Na2Mg2(C2O4)3·2H2O [P21/c] was studied in r2SCAN+rVV10, where its compression modulus equals 34 GPa.